{"compound": "amorphous In-Zn oxide (In:Zn = 1:2)", "system": "O atom (bonded to 2 In and 2 Zn; 3.09 Å from the defect) at an O vacancy holding one H (charge -1; as H on metal; the missing O was bonded to 5 Zn; nearest metals Zn at 1.8 Å, Zn at 1.9 Å, Zn at 2.1 Å, Zn at 2.2 Å and Zn at 2.3 Å)", "method": "LAK on r2SCAN geometries", "remark": "such values missed their lab check; a learned potential made the glass; it may ionize in a larger cell; metals trap two of the electrons, and in HSE06 such forms are almost never as stable as charge +1", "¹⁷O quadrupolar coupling constant C_Q [MHz]": -1.87}
{"compound": "uncoated RuAl(110) substrate", "system": "ordered monolayer of the phosphonic acid C12H11O3P (R-PO(OH)2 → RPO3H* + ½ H2, R = biphenyl-4-yl), surface density 3.19 molecules per nm², 2 in each cell", "method": "rev-vdW-DF2", "remark": "r2SCAN+rVV10's magnetism here may be an artefact", "average number of molecule–surface bonds [per molecule]": 3, "average adsorbate–substrate bond length d(O–Al) [angstrom]": 1.94, "average adsorbate–substrate bond length d(O–Ru) [angstrom]": 2.41}
{"compound": "NH2/NH-terminated β-Si3N4(0001) (6.0 NH2 nm⁻², 6.0 NH nm⁻²)", "system": "band of the Si-N stretch of NH2 bonded to Si (mixed with the motion of the slab's own bonds; 3 modes per cell) at the reacting site after the step N-H* + SiMe3(NMe2) → N-SiMe2(NMe2)* + CH4, supercell cross-section 1.5 nm²", "method": "rev-vdW-DF2", "remark": "such values missed their lab check in r2SCAN+rVV10; the product may have lower forms", "intensity-weighted harmonic frequency ΣI_iω_i/ΣI_i [cm^-1]": 817}
{"compound": "a-SiO2 (normal density, bond-switching model)", "system": "one HF molecule, at one cell's bottleneck, in a ring of 8 Si and 8 O atoms, centred 2.02 Å from the nearest atom of the undisturbed glass, closest contact H to O 1.50 Å", "method": "rev-vdW-DF2 on r2SCAN+rVV10 geometries", "remark": "not checked against measurements; the glass is a bond-switching model", "overall permeation barrier along the optimal minimum-energy path (MEP) through the glass, referenced to the isolated gas species [eV]": 0.35, "diffusion energy barrier ΔE_diff (top of the easiest pathway through the glass, with the lowest-energy site as zero) [eV]": 0.82}
{"compound": "bilayer of GaSe-type GaInS2 (S-Ga-In-S from the bottom) on HfSe2 in AbC BccB stacking", "system": "registry given bottom first, anions in caps, strained to a shared lattice constant a", "method": "rev-vdW-DF2", "remark": "not checked against measurements; sensitive to the choice of valence shells", "energy relative to AbC AbbA stacking [meV per unit cell]": 21.06, "vertical separation between the closest atomic planes of neighboring layers [angstrom]": 3.160}
{"compound": "single C atom inserted into amorphous Ta2N", "system": "in one cell, at the highest saddle of the easiest endless path, with nearby atoms Ta 2.01, Ta 2.02, Ta 2.21, Ta 2.25, Ta 2.51 Å away, without zero-point energy", "method": "PBEsol on rescaled r2SCAN geometries", "remark": "not checked against measurements; a most stable site has a host atom moved to another place, and a lower one may have been missed; for H in metallic glasses such barriers are mostly above the measured ones; a learned potential made the glass", "Ea for diffusion [eV]": 2.69}
{"compound": "solution-phase equilibrium HPO4²⁻ + [Ge(H2O)4]²⁺ ⇌ [Ge(H2PO4)(OH)(H2O)]⁰ + 2 H2O (solvent: water)", "system": "ligand, in any protonation state: phosphate", "method": "ωB97M-V/SMD//B3LYP-D4 with 12 explicit outer waters", "remark": "this method missed its lab check; the method's mean absolute error on like measurements is 2.5 log units", "base-10 logarithm of the binding constant K at 25 °C": 9.5, "standard Gibbs free energy change for the reaction at 25 °C [kJ mol⁻¹]": -54.2}
{"compound": "aqueous cleavage of the Si-N bond of Si(OPO(OH)2)(OH)2-NHSiH3 (a cluster model of nitride in phosphoric acid) by H2PO4⁻", "system": "extra explicit waters: 3, etchant: 1 M, mechanism: associative", "method": "ωB97M-V/C-PCM//B3LYP-D4", "remark": "this method missed its lab check; the change with temperature is unreliable; ωB97M-V's Si-N barriers are far below those from measured etch rates", "log₁₀(k_TST/s⁻¹) per bond (80 °C, [etchant] = 1 M)": 6.9, "log₁₀(k_TST/s⁻¹) per bond (160 °C, [etchant] = 1 M)": 7.9}
{"compound": "the reaction CH3C(CH3)NH* → CH3C(CH2)NH* + H* on Hf/N-terminated HfN(100)", "method": "RPBE//rev-vdW-DF2", "remark": "the barrier may be far too high, as the path may not begin at the reactant's lowest pose", "activation barrier relative to the adsorbed reactant [eV]": 0.87, "apparent activation energy relative to the gas-phase reactant [eV]": 0.01}
{"compound": "a shorted capacitor of polar (Pca21) Hf0.5Zr0.5O2 (001) between N-ended TiN(111) electrodes", "system": "8 cation planes thick, ordered alloy, rock-salt TiN strained to fit the film, abrupt single-domain model, polarization counted from cubic fluorite, with 1/2 O added and 1/2 H added for each outermost cation at its top interface, polarized away from the top interface", "method": "r2SCAN+rVV10", "remark": "the same calculation in HSE06 missed its lab check; an electrode reconstructed", "electron injection barrier at the electrode from which the polarization points away [eV]": 3.31, "conduction-band offset from the electrode Fermi level (P toward the interface) [eV]": 4.38, "hole injection barrier at the electrode from which the polarization points away [eV]": 1.36, "p-type Schottky barrier with polarisation pointing towards the interface [eV]": 0.28}
{"compound": "Si0.5Ge0.5(100)-(2×1), with one H on each dimer atom", "system": "reaction Si-H* + Ti(NMe2)4 → Si-Ti(NMe2)3* + HNMe2 (ligand exchange on a hydrogen-ended surface), 1.22 nm² cell", "method": "r2SCAN+rVV10", "remark": "not checked against measurements; a lower path may exist; one random arrangement of the alloy; the saddle covers only part of the step", "activation barrier from the adsorbed state [eV]": 0.56, "ETS relative to separated reactants [eV]": -0.08, "backward barrier from the adsorbed products [eV]": 0.17, "Ea,overall incl. desorption (largest energy increase from any state to a later one) [eV]": 0.56}
{"compound": "a shorted capacitor of tetragonal (P4mm) PbZr0.5Ti0.5O3 (001) between Al(001) electrodes", "system": "16 cation planes thick, ending in (Zr,Ti)O2 below and PbO above, ordered alloy, fcc Al strained to fit the film, abrupt single-domain model", "method": "LDA on r2SCAN+rVV10 geometries", "remark": "not checked against measurements; an electrode reconstructed; carriers spilled into the film in r2SCAN+rVV10, so barriers and fields reflect a pinned band edge, not the interface; such voltages were far off in lab checks, mostly with the wrong sign", "V_built-in (top-electrode minus bottom-electrode electron barrier, zero electric displacement) [V]": 0.67}
{"compound": "gas-phase reaction [Lu(OMe)3]2 → 2 Lu(OMe)3", "method": "a collision-limit estimate on CCSD(T)//PBE0-D3(BJ)", "remark": "not checked against measurements", "maximum possible log10 k∞ at 200 °C, k∞ in s⁻¹": -12.6, "maximum possible log10 k∞ at 300 °C, k∞ in s⁻¹": -7.0, "maximum possible log10 k∞ at 400 °C, k∞ in s⁻¹": -3.0}
{"compound": "TaI5 adsorbed on the Al-terminated Al3Ta(110) surface precovered with 17.2 Al atoms/nm²", "system": "cell cross-section 1.4 nm^2", "method": "RPBE//rev-vdW-DF2", "remark": "the same calculation in rev-vdW-DF2 missed its lab check on clean surfaces; the surface itself rearranges", "adsorption energy (negative values indicate binding) [eV]": -0.45}
{"compound": "methyl alcohol adsorbed on a bare (100)-oriented TaC substrate", "system": "adsorbed as the whole molecule, 0.78 per square nanometre", "method": "r2SCAN+rVV10", "remark": "this method missed its lab check", "E_ads (negative for stable adsorption) [eV]": -1.00}
{"compound": "intact Zn–O bond near the amorphous Al2O3/amorphous In3GaZn2O8 interface", "system": "0.6 Å into the amorphous In3GaZn2O8 from interface 2, total charge 0, reaction: Zn-O + H2 → Zn-H + H-O", "method": "r2SCAN+rVV10", "remark": "one path at one site in one model; may include a change elsewhere in the stack; the top is that of the reactants' approach, before the bond breaks; the reactants have a lower arrangement; not checked against measurements", "barrier for the forward reaction [eV]": 0.14}
{"compound": "a-Si2N2O (1.7 NH2 nm⁻², 3.4 OH nm⁻², 3.4 NH nm⁻²)", "system": "etch step (*N)(*O)2SiF + H2O(g) → (*O)2SiF(OH) + *NH (H2O breaking the Si-N back bond), reactive Si (initial bond lengths to F, O, O, N of 1.59, 1.62, 1.62, 1.70 Å), scission of the 1.70 Å bond, 1.18 nm² supercell", "method": "transition-state theory on r2SCAN+rVV10", "remark": "this method missed its lab check on barriers; a lower path may exist; its edge-sharing tetrahedra may be unusually reactive; one patch of a glass that a learned potential made; one site of one small amorphous model; the path runs on past a lower adduct; the surface is metastable, as it has a lower form", "log₁₀ of the barrier-crossing rate (s⁻¹ per free site) from the gas phase at 250 °C and 1 Torr": -5.1, "log₁₀ of the barrier-crossing rate (s⁻¹ per free site) from the gas phase at 600 °C and 1 Torr": -2.2, "log10 of the rate constant in s⁻¹ for passage from the adsorbed state through the TS at 25 °C": -12.6, "log10 of the rate constant in s⁻¹ for passage from the adsorbed state through the TS at 250 °C": -1.8, "log10 of the rate constant in s⁻¹ for passage from the adsorbed state through the TS at 600 °C": 3.9}
{"compound": "aqueous cleavage of the Si-N bond of Si(SiH3)2(NH2)-NHSiH3 (a cluster model of silicon-rich nitride) by F⁻", "system": "extra explicit waters: 3, etchant: 1 M, mechanism: associative", "method": "r2SCAN-D4/SMD//B3LYP-D4", "remark": "this method missed its lab check; the change with temperature is unreliable; rough, as its top isn't a saddle; ωB97M-V's Si-N barriers are far below those from measured etch rates", "log₁₀(k_TST/s⁻¹) per bond (80 °C, [etchant] = 1 M)": 0.8}
{"compound": "Al/Co-terminated CoAl(110) with one Al atom 4.1 Å below the surface replaced by Sc", "method": "rev-vdW-DF2", "Δz of Sc from the topmost clean-surface atoms (positive outward) [angstrom]": -4.08, "shift of Sc from its lattice site [angstrom]": 0.04, "nearest Sc–Co separation [angstrom]": 2.51, "nearest Sc–Al separation [angstrom]": 2.85, "Bader charge on Sc [e]": 1.26, "maximum atomic displacement d_max in the host [angstrom]": 0.11}
{"compound": "aqueous species Sn(NH2OH)(OH)(H2O)2⁺", "system": "distorted seesaw, singlet, ligand bound by 1 O on N, protonated at amine N; ligand, in any protonation state: hydroxylamine", "method": "ωB97M-V/SMD//B3LYP-D4 with no outer waters", "E(HOMO) [eV]": -9.563, "lowest unoccupied molecular orbital (LUMO) energy (state may be diffuse) [eV]": 0.590, "continuum-model energy of solvation [kJ mol⁻¹]": -313.2, "electric dipole moment with respect to the center of mass [D]": 6.54}
{"compound": "bare (010) surface of NiSi (space group Pnma, b < a and b < c)", "system": "surface Ni atom (bonded to 4 Si, and to N of the adsorbate; 0.3 Å above the adsorbate-free surface's top heavy atom) beside reacted Ta(NMe2)5 (split into C8H24N4Ta (on Ni and Si) and C2H6N (on Ni and Si)), at a coverage of 0.44/nm²", "method": "r2SCAN ΔSCF on r2SCAN+rVV10 geometries", "remark": "its lab check passed, but had no case like this; the thin slab distorts; the surface is metastable, as it has a lower form; other products may be lower", "ΔEB(Ni 2p3/2) relative to the substrate line [eV]": -0.92, "Ni 2p3/2 core-level shift excluding final-state screening, relative to the same line of the substrate [eV]": -0.97, "final-state contribution to the Ni 2p3/2 core-level shift relative to the substrate peak [eV]": 0.05}
{"compound": "pristine Si(001)(2×1)", "system": "band of the symmetric Si-Cl stretch of Cl bonded to Si (one mode per cell) at the reacting site after the step SiCl2(g) → SiCl2* (at neighbouring atoms of two dimers in one row (bare Ge and bare Ge)), supercell cross-section 2.4 nm²", "method": "rev-vdW-DF2", "remark": "not checked against measurements; the product may have lower forms", "integrated IR absorption intensity per cell, polarised along the surface normal [km/mol]": 41}
{"compound": "the aqueous cleavage of the Sc-O bond of Sc(OH)F(H2O)-OSc(OH)2(H2O) (a cluster model of Sc2O3) by HF2⁻", "system": "3 further explicit waters, etchant at 1 mol/L, a path on which the metal first binds the new group", "method": "LC-ωPBE-D3(BJ)/SMD//B3LYP-D4", "remark": "this method missed its lab check; the change with temperature is unreliable; the metal has fewer neighbors than in many solids, so may react far more easily than its film; the metal may hold too few waters; ωB97M-V's barriers on metals are below measured ones; forms with a further bridge, which can be much lower, were left out", "log₁₀(k_TST/s⁻¹) per bond (80 °C, [etchant] = 1 M)": 5.5}
{"compound": "Si(SiH3)3-H + F⁻ (aqueous Si-H cleavage, Si cluster model)", "system": "extra explicit waters: 2, etchant: 1 M, mechanism: associative", "method": "ωB97M-V/C-PCM//B3LYP-D4", "remark": "this method missed its lab check", "reactant-complex free energy at 25 °C, referenced to the free reactants [kJ mol⁻¹]": 30.3, "ΔG of TS1 for Si-F bond formation at 25 °C with respect to the separate reactants [kJ mol⁻¹]": 48.7, "Gibbs free energy change for forming the intermediate adduct from the separated reactants at 25 °C [kJ mol⁻¹]": 38.2, "ΔG‡ of TS2 (Si–H scission with H transfer, 25 °C) measured from the separated reactants [kJ mol⁻¹]": 109.5, "ΔGPC relative to isolated reactants (T = 25 °C) [kJ mol⁻¹]": -9.0}
{"compound": "the reaction Al(iPr-amd)Cl2* → AlCl2* + iPr-amd* on Al-terminated Ni2Al3(10-11)", "system": "iPr-amd: N,N'-diisopropylacetamidinate", "method": "rev-vdW-DF2", "remark": "this method puts whole depositions too far uphill", "ΔrE for separately adsorbed species [eV]": -0.47}
{"compound": "Ga-site-doped GaN (P63mc, [Sc]/([Sc]+[Ga]) = 2.78%, N_Sc = 1.2×10²¹ cm⁻³)", "system": "non-SOC calculation, ordered array of neutral impurities, host at its undoped r2SCAN lattice constants", "method": "HSE06 on r2SCAN geometries", "remark": "not checked against measurements", "free-carrier-to-dopant ratio n_free/N_dop (carriers in host bands)": 0.00, "calculated forbidden energy gap of the dopant-free host [eV]": 3.199, "calculated energy gap between the highest occupied and lowest unoccupied bands of the doped cell on the k-point mesh [eV]": 3.304}
{"compound": "bare TaN(100) in the cubic structure following fluorine adsorption, 20.8 × 10¹⁴ cm⁻² F added", "system": "reaction HF(g) → F(surface) + 1/2 H2(g), 0.77 nm^2 surface supercell", "method": "r2SCAN+rVV10", "remark": "not checked against measurements; a rebuilt layer, which a real surface needn't reach; r2SCAN+rVV10's magnetism here may be an artefact; the slab may be too thin; the starting surface has a lower form", "integral reaction energy at this coverage, averaged from zero coverage [eV]": -1.83}
{"compound": "hydroxylated α-Al2O3(0001) termination with 15.3 μ-OH/nm²", "system": "Zr atom (in ClZr; bonded to Cl, and to 3 O of the surface) of the adsorbed product of the step O-H* + (O)2ZrCl2* → (O)3ZrCl* + HCl (earlier: ZrCl4 binds at O-H and loses Cl as HCl, then the grafted group loses Cl as HCl to another O-H), at a coverage of 0.73/nm²", "method": "HSE06 ΔSCF on r2SCAN+rVV10 geometries", "remark": "not checked against measurements; the product may have lower forms; less sure for a transition metal in a compound", "Zr 3d5/2 core-level shift with respect to Zr bound to 4 Cl atoms in gaseous ZrCl4 [eV]": -3.87}
{"compound": "Zn on Hf's site near the interface of amorphous HfO2 on amorphous InGaZn4O7", "system": "1.9 Å into the amorphous HfO2 from interface 2, at a site bonded to 8 O", "method": "HSE", "remark": "one site in one model; a charge may be bound only by the small cell", "net spin polarization N↑ − N↓ in charge state -1 [μ_B]": 1, "closest-neighbor bond length of the Zn atom, to O, charge state -1 [angstrom]": 1.978, "atomic charge of Zn in the intrinsic atomic orbital basis, charge state -1 [e]": 1.51, "largest Hirshfeld-projected spin on any one atom, an O atom, charge state -1 [μ_B]": 0.60}
{"compound": "clean GaAs(111)B(2×2) slab", "system": "neutral Ge atom on Ga's site, periodic surface cell, 1.66 nm²", "method": "rev-vdW-DF2//r2SCAN+rVV10", "remark": "r2SCAN+rVV10 missed its lab check; includes a rearrangement of the surface; its electronic state is in doubt", "ΔE_seg(L6→L2), negative for favourable segregation [eV]": -0.22}
{"compound": "the aqueous cleavage of the Si-N bond of SiF3-N(SiH3)2 (a cluster model of silicon nitride) by OH⁻", "system": "4 further explicit waters, etchant at 1 mol/L, an alternative to the lowest path found, associative path", "method": "PBE0-D3(BJ)/SMD//B3LYP-D4", "remark": "this method missed its lab check; rough, as a constrained structure stands in for a saddle; ωB97M-V's Si-N barriers are far below those from measured etch rates", "effective activation Gibbs energy at 25 °C (maximum rise above the lowest preceding minimum, reactants included) [kJ mol⁻¹]": 73.5}
{"compound": "fluorinated rutile SnO2(110), with 4.7 terminal F and 4.7 bridging F per nm²", "system": "recoil ejection of O from the surface, PKA: O with 3 O–Sn bonds to the surface, depth from topmost atom: 2.02 Å, direction: outward normal, cell: 1.29 nm², temperature: 0 K", "method": "r2SCAN+rVV10 on r2SCAN geometries", "remark": "not checked against measurements", "ΔE for removal of neutral O to infinity (all atoms frozen) [eV]": 7.30}